First-principles data

With r2SCAN+rVV10, we obtain for a shorted capacitor of polar (Pca21) Hf0.5Zr0.5O2 (001) between RuAl(110) electrodes (8 cation planes thick, ordered alloy, CsCl-type RuAl strained to fit the film, abrupt single-domain model, polarization counted from cubic fluorite, with 1/2 O added and 1/2 H added for each outermost cation at its top interface, polarized toward the top interface, at the interface that the polarization points away from) (remark: not checked against measurements) a d(outermost film cations–first electrode plane) of 2.72 Å, a vertical buckling in the electrode's terminating layer at the interface of 0.27 Å, a Q_Bader/A of the electrode's nearer half of 3.97 e/nm², an average Bader charge of the film's outermost O atoms of -1.39 e and a maximum height of the film's O atoms above its outermost cation plane of 1.57 Å.
With r2SCAN+rVV10, we obtain for a shorted capacitor of monoclinic (P21/c) Hf0.5Zr0.5O2 (001) between Ta-ended TaN(111) electrodes (8 cation planes thick, ordered alloy, clamped to the polar phase's lattice, twofold axis a along the polar phase's long axis, rock-salt TaN strained to fit the film, abrupt single-domain model, at the narrower of its two interfaces) (remark: not checked against measurements; the film reconstructed here) a d(outermost film cations–first electrode plane) of 2.60 Å, a vertical buckling in the electrode's terminating layer at the interface of 0.44 Å, a Q_Bader/A of the electrode's nearer half of 3.80 e/nm², an average Bader charge of the film's outermost O atoms of -1.34 e and a maximum height of the film's O atoms above its outermost cation plane of 1.39 Å.
With r2SCAN+rVV10, we obtain for a Hf0.5Zr0.5O2(001) thin-film capacitor (polar Pca2_1 phase) with HfN(001) electrodes at zero bias (short circuit) (8 cation planes thick, ordered alloy, rock-salt HfN strained to fit the film, abrupt single-domain model, polarization counted from cubic fluorite, at the interface that the polarization points toward) (remark: not checked against measurements; the film became distorted at an interface) a d(outermost film cations–first electrode plane) of 2.55 Å, a vertical buckling in the electrode's terminating layer at the interface of 0.34 Å, a Q_Bader/A of the electrode's nearer half of 0.22 e/nm², an average Bader charge of the film's outermost O atoms of -1.36 e and a maximum height of the film's O atoms above its outermost cation plane of 0.57 Å.